Computed values

r2SCAN+U gives BaYCuCoO₅ (P4mm) (for T = 600 K) a percentage ratio of third-order to harmonic forces under classical thermal sampling of 28, a Γ_4ph as a percentage of Γ_total for heat-carrying phonons of 12 and a percent of lattice heat conduction due to interband phonon tunneling of 18. r2SCAN with spin–orbit coupling gives electron transport in ordered Mg₀.₂₅Cd₀.₇₅Te (P-43m) a thermoelectric power at 600 K and a carrier density of 1e+18 cm⁻³ of -323 μV K⁻¹, a thermoelectric power at 600 K and a carrier density of 1e+19 cm⁻³ of -146 μV K⁻¹ and a thermoelectric power at 600 K and a carrier density of 1e+20 cm⁻³ of -47 μV K⁻¹. r2SCAN+U and HSE06 predicts that CaSc₂MoO₆ (P1) (remark: signs depend on the cell's orientation) has an e31 of -0.18 C/m2, an e32 of -0.06 C/m2, an e33 of -0.56 C/m2, an e34 of -0.13 C/m2, an e35 of 0.05 C/m2 and an e36 of -0.14 C/m2. r2SCAN meta-GGA gives MgH4C4O6 (I222) a largest longitudinal piezoelectric stress constant of 0.03 C/m2, a maximum d33 over all directions of 0.4 pC/N, a highest piezoelectric d constant for shear deformation of 3.7 pC/N, a hydrostatic charge coefficient dh (absolute value) of 0.0 pC/N, a longitudinal g_max of 11.5 mV m/N and a maximum k_t² of 0.0 %. HSE06 with spin–orbit coupling predicts that p-type transport in In₂TeS₄ (I4/m) has a thermoelectric power at 900 K and a carrier density of 1e+18 cm⁻³ of 816 μV K⁻¹, a thermoelectric power at 900 K and a carrier density of 1e+19 cm⁻³ of 617 μV K⁻¹, a thermoelectric power at 900 K and a carrier density of 1e+20 cm⁻³ of 418 μV K⁻¹ and a thermoelectric power at 900 K and a carrier density of 1e+21 cm⁻³ of 217 μV K⁻¹. r2SCAN meta-GGA predicts that tetragonal spinel CuRh₂O₄ has a root mean square atomic displacement (Cu, ∥ c, 298 K) of 0.133 Å, a 298 K rms displacement ⟨u_⊥c²⟩^(1/2) of copper atoms of 0.080 Å, a root mean square atomic displacement (Rh, ∥ c, 298 K) of 0.076 Å, a 298 K rms displacement ⟨u_⊥c²⟩^(1/2) of rhodium atoms of 0.058 Å, a root mean square atomic displacement (O, ∥ c, 298 K) of 0.090 Å and a 298 K rms displacement ⟨u_⊥c²⟩^(1/2) of oxygen atoms of 0.072 Å. r2SCAN meta-GGA predicts that Ba₂Zn₂O₂TeSe (P3m1) has a root mean square atomic displacement (Ba, ∥ c, 298 K) of 0.108 Å, a 298 K rms displacement ⟨u_⊥c²⟩^(1/2) of barium atoms of 0.097 Å, a root mean square atomic displacement (Zn, ∥ c, 298 K) of 0.101 Å, a 298 K rms displacement ⟨u_⊥c²⟩^(1/2) of zinc atoms of 0.120 Å, a root mean square atomic displacement (O, ∥ c, 298 K) of 0.102 Å and a 298 K rms displacement ⟨u_⊥c²⟩^(1/2) of oxygen atoms of 0.110 Å. r2SCAN meta-GGA predicts that TaMnIrAl (F-43m) (remark: without LO-TO splitting) has a highest optical phonon frequency at Γ of 319 1/cm. r2SCAN+rVV10 gives Zn(H₂PO₂)₂ (Pmma) an atomic volume of 11 A^3/atom. r2SCAN meta-GGA gives LaRhTe (F-43m) a Kurtz–Perry effective second-harmonic generation coefficient dKP of 77.3 pm/V, a largest nonlinear optical coefficient d with fundamental and second harmonic polarised in the same direction of 106 pm/V, a refractive index (RI) of 3.855 and a Miller δ of 0.029 pm/V. r2SCAN meta-GGA predicts that Y₂PS (R-3m) has a maximum phonon energy of 41 meV. HSE06 hybrid DFT gives ZnNiP4O12 (C2/c) a high-frequency dielectric constant of 2.67, a refractive index (RI) of 1.63, an optical anisotropy Δn of 0.018, a normal-incidence reflectance below the band gap of 0.058 and an electronic polarizability αe of 17.9 Å³ per formula unit.